Calculated properties

crystal & symmetry & case & theory & remark & defect formation energy [eV] \\
\hline
YAlSi2 & P-3m1 & neutral Si vacancy (V_Si) (4-fold site), 32-atom supercell, referenced to the pure elements & PBEsol & doubtful & 1.43 \\